Computed values

compound; symmetry; case; method; remark; result
Fe5GaAl2; I4/mmm; neutral Al-on-Ga antisite, 32-atom cell; r2SCAN meta-GGA; doubtful: it relaxed to a cell whose proportions differ from the given one's by over 8%; "average DOS within approximately ±0.4 eV of the Fermi level 0.668 states/eV per atom; near-EF spin polarization -43.85 %; net spin magnetization integrated over the cell 47.31 μB; maximum local spin moment 2.727 μB"
tetragonal LaIr2Zn2B; P4/mmm; yttrium-on-lanthanum substitution (Y_La), 1 out of 4; BEEF-vdW; -; average DOS within approximately ±0.4 eV of the Fermi level 0.330 states/eV per atom
tetragonal Mg2Pt5As2; P4/mmm; -; HSE03; -; average DOS within approximately ±0.4 eV of the Fermi level 0.258 states/eV per atom
monoclinic Ga4Al4N5As3; Cm; neutral gallium vacancy (V_Ga) (next to 2 N), 32-atom supercell; HSE06 hybrid DFT; -; average DOS within approximately ±0.4 eV of the Fermi level 0.125 states/eV per atom
orthorhombic Cu2CdAlTe4; Fmm2; -; HSE06 hybrid DFT; -; average DOS within approximately ±0.4 eV of the Fermi level 0.382 states/eV per atom
triclinic Rh8PbGe5Si2; P1; middle pair; r2SCAN meta-GGA; -; average DOS within approximately ±0.4 eV of the Fermi level 0.412 states/eV per atom
tetragonal TaSiTe; P4/nmm; bromine-on-tellurium substitution (Br_Te), 1 out of 8; rVV10; -; average DOS within approximately ±0.4 eV of the Fermi level 0.483 states/eV per atom
tetragonal CaPt4Si2; P42/mnm; hafnium-on-calcium substitution (Hf_Ca), 1 out of 4; DFT (PBEsol); -; average DOS within approximately ±0.4 eV of the Fermi level 0.432 states/eV per atom
tetragonal La2ScPt2; P4/mbm; zinc-on-platinum substitution (Zn_Pt), 1 out of 12; HSE06 hybrid DFT; -; average DOS within approximately ±0.4 eV of the Fermi level 0.836 states/eV per atom
tetragonal Ca2TiRh4As3; P-4m2; neutral interstitial rhodium (Rh_i), 30-atom supercell; DFT (PBEsol); -; average DOS within approximately ±0.4 eV of the Fermi level 0.556 states/eV per atom
trigonal MnIr5Sn6; P-31m; middle pair; DFT-LDA; -; "average DOS within approximately ±0.4 eV of the Fermi level 0.520 states/eV per atom; near-EF spin polarization -11.44 %; net spin magnetization integrated over the cell 6.037 μB; maximum local spin moment 3.125 μB"
monoclinic Sr2AuIn3; Cm; -; DFT (PBEsol); -; average DOS within approximately ±0.4 eV of the Fermi level 0.473 states/eV per atom
PtNi3Si5; P3m1; neutral Ni vacancy (next to 4 Si), 36-atom cell; r²SCAN-L; -; average DOS within approximately ±0.4 eV of the Fermi level 0.287 states/eV per atom
TiPSe4; P2/m; -; HSE06+D3(BJ); -; average DOS within approximately ±0.4 eV of the Fermi level 0.255 states/eV per atom
rhombohedral SnZnGe2O6; R3; neutral oxygen vacancy (V_O) (2-fold site), 40-atom supercell; HSE06 hybrid DFT; -; average DOS within approximately ±0.4 eV of the Fermi level 0.000 states/eV per atom
La5Ir2Sn; Fmmm; Pb substituting for Sn, 1 in 4; DFT (PBEsol); -; average DOS within approximately ±0.4 eV of the Fermi level 0.945 states/eV per atom
tetragonal ordered Ca4As2.5P0.5; I-4; neutral calcium vacancy (V_Ca) (site 2 of 2), 28-atom supercell; WC; -; average DOS within approximately ±0.4 eV of the Fermi level 0.226 states/eV per atom
LaYRh4Si4; P4/mmm; neutral Y vacancy, 40-atom cell; r2SCAN meta-GGA; -; average DOS within approximately ±0.4 eV of the Fermi level 0.427 states/eV per atom
monoclinic ordered Hf0.5Ti0.5NbO4; Pm; neutral niobium vacancy (V_Nb) (site 1 of 2), 24-atom supercell; HSEsol; -; average DOS within approximately ±0.4 eV of the Fermi level 0.362 states/eV per atom
hexagonal Y10Ga3Sb3; P-62m; neutral interstitial gallium (Ga_i), 32-atom supercell; DFT (PBEsol); -; average DOS within approximately ±0.4 eV of the Fermi level 0.846 states/eV per atom
Au; Im-3m; Sb substituting for Au, 1 in 32; DFT (PBEsol); -; average DOS within approximately ±0.4 eV of the Fermi level 0.297 states/eV per atom
cubic BaCaZnIn; F-43m; sodium-on-calcium substitution (Na_Ca), 1 out of 8; r²SCAN+D3(BJ); doubtful; average DOS within approximately ±0.4 eV of the Fermi level 0.700 states/eV per atom
monoclinic CoTa2Se6; C2/m; -; DFT-LDA; -; average DOS within approximately ±0.4 eV of the Fermi level 0.699 states/eV per atom
HfCrPt6; P4/mmm; -; DFT-LDA; -; "average DOS within approximately ±0.4 eV of the Fermi level 0.868 states/eV per atom; near-EF spin polarization 56.00 %; maximum local spin moment 2.772 μB"
monoclinic SrAuSbSe3; P21/m; yttrium-on-strontium substitution (Y_Sr), 1 out of 4; r2SCAN meta-GGA; -; average DOS within approximately ±0.4 eV of the Fermi level 0.145 states/eV per atom
orthorhombic NbPd2; Immm; zirconium-on-niobium substitution (Zr_Nb), 1 out of 9; r2SCAN meta-GGA; -; average DOS within approximately ±0.4 eV of the Fermi level 0.607 states/eV per atom
Ba3Au; Cmcm; neutral Au vacancy, 24-atom cell; r²SCAN+SOC; -; average DOS within approximately ±0.4 eV of the Fermi level 1.245 states/eV per atom
Y10In3Te3; P-62m; -; DFT-LDA; -; average DOS within approximately ±0.4 eV of the Fermi level 0.832 states/eV per atom
triclinic ordered Sn0.5Si3Ge2.5C; P1; antimony-on-germanium substitution (Sb_Ge) (site 1 of 5), 1 out of 10; DFT (PBEsol); -; average DOS within approximately ±0.4 eV of the Fermi level 0.160 states/eV per atom
FeCo3B4; Pm; -; DFT (PBEsol); -; "average DOS within approximately ±0.4 eV of the Fermi level 0.658 states/eV per atom; near-EF spin polarization -27.05 %; shear modulus (VRH average) 157.0 GPa; aggregate Young's modulus Y (VRH) 405.6 GPa; maximum local spin moment 0.837 μB; ν_VRH 0.292"
monoclinic Al12Co2Ni; C2/m; -; DFT (PBEsol); -; average DOS within approximately ±0.4 eV of the Fermi level 0.387 states/eV per atom
Heusler FeCo2Ga; -; niobium-on-gallium substitution (Nb_Ga), 1 out of 8; DFT-LDA; -; "average DOS within approximately ±0.4 eV of the Fermi level 0.871 states/eV per atom; near-EF spin polarization -46.85 %; net spin magnetization integrated over the cell 40.38 μB; maximum local spin moment 2.742 μB"